First-principles data

formula  space group  system  theory  remark  result
Mg$_3$P$_4$Sr$_2$Zn  No. 164  (02$\bar{2}$1) slab  r²SCAN  -  valence band maximum below the vacuum level 3.93 eV
Co$_3$In$_3$P$_4$  No. 6  -  r2SCAN+rVV10  the magnetic order is undecided  net spin moment 0.04 Bohr magnetons per atom
SiTi$_2$Zn$_5$  No. 55  -  the learned potential PET-MAD, at its own relaxed structure and not DFT's  -  MLIP-relaxed volume 14.63 Å³ per atom; formation energy from a machine learning potential at its own optimized geometries -0.236 eV/atom; ML-potential decomposition energy (negative if stable, all structures relaxed with the same potential) 109 meV/atom
MgMn2Pd3  Pmmm  compare: mixture  BEEF-vdW  -  E$_f$ (BEEF-vdW) -0.474 eV/atom; σ(ΔE$_f$) over the BEEF-vdW ensemble 0.139 eV/atom; uncertainty in the energy above the competing-phase mixture 7 meV/atom; proportion of ensemble members predicting it to be more stable than the competing-phase mixture 0.00 %